DFT results

formula & symmetry & method & V/N [A^3/atom] \\
\hline
TiMoNi2Zn2 & P-3m1 & hybrid DFT (HSE06) & 13.0 \\